Computed values

## Hf2NbN3 in Cmcm
LDA results
remark: doubtful: it includes the strain energy of another functional's geometry
energy relative to the I4/mmm ordering: 4.970 meV/atom

## tetragonal Pb₃STe₂ in I4/mmm, #139, I4mm order
PET-OMat-S (machine-learned potential) results
energy relative to the I4/mmm ordering: 0.000 meV/atom